{"formula": "(2×2) phase of fcc-site O on Ir(111) at 1/4 ML coverage", "case": "surface Ir atom (bonded to 9 Ir, and to Br of the adsorbate; 1.2 Å below the adsorbate-free surface's top heavy atom) beside intact adsorbed HBr, coverage 0.98 per nm²", "xc": "r²SCAN+rVV10", "remark": "at best metastable, as a reacted form is lower", "smallest bond length d(Ir–Ir) [Å]": 2.72, "longest Ir–Ir bond length [Å]": 2.73, "Ir(surface)-Br(adsorbate) bond distance [Å]": 2.62}